Simulation summary

Calculations on the As_N–v_N complex in β-Si3N4 (lowest-energy state along the hop path) with DFT (r2SCAN) (remark: not checked against measurements) yield a trace of the relaxation volume tensor for q = +1, EF at the VBM of 11.3 Å³ and a relaxation volume of the defect with charge +1, electron chemical potential at the CBM of 13.7 Å³.
With hybrid DFT (HSE06), we obtain for Sn on Si's site next to interstitial C in diamond cubic Si (space group Fd-3m) (in its lowest form at each charge) a trace of the relaxation volume tensor for q = -1, EF at the VBM of 18.0 Å³, a relaxation volume of the defect with charge -1, electron chemical potential at the CBM of 20.8 Å³, a lower bound over defect orientations of the formation energy change per unit tensile biaxial strain in the (001) plane, charge -1, Fermi level at VBM of -234 meV/%, a biaxial strain coefficient of the defect formation energy ((001) plane, tensile positive), highest value over all orientations, charge state -1, Fermi energy at the valence-band edge of 53 meV/%, a minimum ∂E_form/∂ε over orientations, uniaxial tension along [110] with lateral relaxation, charge state -1, Fermi level at Ev of -122 meV/% and an upper limit over orientations of the formation energy vs. tensile strain slope, uniaxial stress along [110], charge -1, Fermi energy at the valence band edge of 68 meV/%.
Calculations on v_S in zinc blende ZnS (space group F-43m) (minimum-energy configuration at every charge state) with hybrid DFT (HSE06) (remark: not checked against measurements) yield a trace of the relaxation volume tensor for q = -1, EF at the VBM of -23.0 Å³, a relaxation volume of the defect with charge -1, electron chemical potential at the CBM of -33.2 Å³, a lower bound over defect orientations of the formation energy change per unit tensile biaxial strain in the (001) plane, charge -1, Fermi level at VBM of 53 meV/%, a biaxial strain coefficient of the defect formation energy ((001) plane, tensile positive), highest value over all orientations, charge state -1, Fermi energy at the valence-band edge of 161 meV/%, a minimum ∂E_form/∂ε over orientations, uniaxial tension along [110] with lateral relaxation, charge state -1, Fermi level at Ev of 27 meV/% and an upper limit over orientations of the formation energy vs. tensile strain slope, uniaxial stress along [110], charge -1, Fermi energy at the valence band edge of 82 meV/%.
Calculations on Ir_Ti in rock salt TiN (space group Fm-3m) with DFT (PBEsol) (remark: not checked against measurements) yield a relaxation volume ΔV_rel of 2.0 Å³, a slope of the defect formation energy versus biaxial strain in the (001) plane (tensile positive) of -61 meV/% and a dE_f/dε (uniaxial stress ∥ [100], tensile ε > 0) of -26 meV/%.
Calculations on B_i in zircon (ZrSiO4) (lowest-energy state along the hop path) with DFT (PBEsol) (remark: not checked against measurements) yield a trace of the relaxation volume tensor for q = +3, EF at the VBM of 5.0 Å³ and a relaxation volume of the defect with charge +3, electron chemical potential at the CBM of 17.4 Å³.
Calculations on P_i in 4H-SiC (space group P63mc) (lowest-energy state along the hop path) with DFT (r2SCAN) (remark: a rival form or path lies close; not checked against measurements) yield a trace of the relaxation volume tensor for q = -1, EF at the VBM of 23.3 Å³ and a relaxation volume of the defect with charge -1, electron chemical potential at the CBM of 23.0 Å³.
Calculations on one Br atom captured by the Si monovacancy in TiSi2 (space group Fddd) (Br coordination: 5 Ti + 9 Si) with DFT (r2SCAN) (remark: rough, from a coarse k-mesh) yield a relaxation volume ΔV_rel of 6.2 Å³.
Calculations on interstitial P in Al3Sc (space group Pm-3m) with DFT (r2SCAN) (remark: a host atom left its site as it relaxed) yield a relaxation volume in a 216-site supercell of 21.2 Å³ and a shortest defect–Al distance of 2.25 angstrom.